Computed values

1. WMoN2 (space group P63/mmc), +0.75% biaxial strain in the (0001) plane: DFT (PBEsol) density of states N(E) averaged over approximately EF ± 0.2 eV 0.367 states/eV per atom